According to DFT-PBEsol, Cu3Au-type MnNi$_3$ has a unit-cell edge length a of 3.504 Å. When it is measured, a = 3.59 Å (L1_2).
According to DFT (LDA), GeSb$_3$ (space group R-3m, no. 166) has an E$_{form}$ of 0.1 eV/atom.
At the r2SCAN+rVV10 level, the (100) surface of Rh4Ni (space group I4/m) (8.8 Å film) shows an electronic DOS in a window of about ±0.2 eV centered on the Fermi energy of 1.628 states/eV per atom.
At the DFT-r2SCAN level, LaCr$_2$P$_2$ (space group I4/mmm, no. 139) (remark: doubtful) shows a K$_0$ of 91 GPa.